Calculated properties

With a mean-field microkinetic model on optB88-vdW//rev-vdW-DF2 (worse than guessing on published processes), we obtain for thermal ALD cycle [RhCl(CO)2]2/purge/O3/purge for Rh growth on Rh(211) (doses: 10 Pa for 2 s then 100 Pa for 10 s, with 5 s purges) (remark: this model missed its lab check; every site acts as a step edge in the model; the model has no sink for the precursor's carbon, so any that stays limits growth; crowding rests on a rough rule; saturation is unsure, as dense layers rebuild the surface; unlimited, CVD-like growth from an endless supply of gas) a net GPC (Rh, 400 °C) of 2100 atoms/nm².